a-Si₃N₄ with 4.3 NH₂/nm² and 4.3 NH/nm², reaction N-H* + Ir(MeCp)(chd) → N-Ir(chd)* + MeCpH (Ir(MeCp)(chd) = (1,3-cyclohexadiene)(methylcyclopentadienyl)iridium), 1.16 nm² of surface per supercell | r2SCAN+rVV10 (remark: one patch of a glass that a learned potential made; the slab has a lower form) | dTS(H–C) of the bond formed in the reaction: 1.34 Å | dTS(Ir–N) of the bond formed in the reaction: 2.26 Å | dTS(N–H) of the bond cleaved in the reaction: 1.38 Å | smallest of the 5 scissile iridium–carbon bond distances at the transition state: 2.38 Å | longest of the 5 scissile Ir–C bond lengths in the TS geometry: 3.65 Å | lower bound for the imaginary normal-mode frequency of the first-order saddle point: 1108 cm⁻¹
clean Cu(110) surface, tricarbonyl(trimethylenemethane)ruthenium adsorbed on a full inhibitor layer of (dimethylamino)trimethylsilane (bound by SiMe3(NMe2) → SiC5H14N* + ½ H2; 1.9 per nm²), less one molecule per cell,, cell footprint 1.08 nm², gas pressure set to 10 Pa | transition-state theory on optB88-vdW//r2SCAN+rVV10 (remark: not checked against measurements; with estimated vibrations) | log10 of the equilibrium fractional coverage by the intact molecule at 250 °C, ignoring reactions: -0.1
amorphous Al₂O₃ surface bearing 7.2 OH groups per nm², trimethylindium adsorbed on a full inhibitor layer of (dimethylamino)trimethylsilane (bound by SiMe3(NMe2) + H* → SiC3H9* + C2H7N; 2.7 per nm²), 1.11 nm² of surface per supercell | r2SCAN+rVV10 (remark: one patch of a glass that a learned potential made; the slab has a lower form) | shortest In–H distance between the molecule and an inhibitor (In in the molecule, H in the inhibitor): 2.70 Å | precursor In height relative to the top of the undisturbed layer (highest heavy atom): 0.4 Å | q_Bader of the adsorbed molecule: 0.01 e
amorphous SiO₂ surface bearing 4.1 OH groups per nm², reaction O-H* + MoCl5 → O-MoCl4* + HCl at a full inhibitor layer of phenol (bound by phenol + OH* → C6H5O* + H2O; 4.1 per nm²), less one molecule per cell,, 1.45 nm² of surface per supercell | r2SCAN+rVV10 (remark: one patch of a glass that a learned potential made; the slab has a lower form) | q_Bader of the reacting O atom at the transition state: -1.41 e | q_Bader of the reacting H atom at the transition state: 0.48 e | q_Bader of the reacting Mo atom at the transition state: 2.14 e | q_Bader of the reacting Cl atom at the transition state: -0.45 e
pristine NiSi(010) in the Pnma setting, where b is the smallest lattice parameter, reaction MoO2Cl2 → MoOCl2* + O* at a full inhibitor layer of aniline (bound by aniline → C6H6N* + H*; 2.7 per nm²), less one molecule per cell,, cell footprint 1.13 nm², gas pressure set to 10 Pa | transition-state theory on r2SCAN+rVV10 (remark: not checked against measurements; the product can fall back, so it assumes a further step that takes 1 s; the slab has a lower form; with estimated vibrations) | log10 of the net rate per site in s⁻¹ at 250 °C, ignoring competing reactions: -5.5 | log10 of the net rate per site in s⁻¹ at 400 °C, ignoring competing reactions: -4.3 | log10 of the net rate per site in s⁻¹ at 550 °C, ignoring competing reactions: -3.5
clean Ru(101̄0) surface, full inhibitor layer of (dimethylamino)trimethylsilane (bound by SiMe3(NMe2) → SiC5H14N* + ½ H2), 0.92 nm² supercell, coverage of 2.2 molecules/nm² | RPBE//r2SCAN+rVV10 (remark: r2SCAN+rVV10 missed its lab check on layers' densities and losses; its electronic state is in doubt) | layer-averaged reaction energy per molecule: 0.79 eV
clean TiN(100), reaction Ru(EtCp)2 → C14H17Ru* + H* (by C-H scission, on the surface's metal atoms; Ru(EtCp)2 = bis(ethylcyclopentadienyl)ruthenium) at a full inhibitor layer of (dimethylamino)dimethyl(octyl)silane (bound by SiMe2(nOct)(NMe2) → SiC12H28N* + ½ H2; 1.1 per nm²), less one molecule per cell,, 1.78 nm² of surface per supercell | r2SCAN+rVV10 (remark: its electronic state is in doubt) | d(C–H) of the reacting pair at the TS: 1.73 Å | d(H–Ti) of the reacting pair at the TS: 1.81 Å | d(C–Ti) of the reacting pair at the TS: 2.19 Å
bare tetragonal W₂N(001) (β-Mo₂N structure type), reaction HfCl4 → HfCl3* + Cl*, 1.46 nm² of surface per supercell | rev-vdW-DF2//r2SCAN+rVV10 (remark: not checked against measurements; a structure isn't fully relaxed; its electronic state is in doubt; the slab has a lower form) | E(adsorbed products) − E(separated reactants): -3.27 eV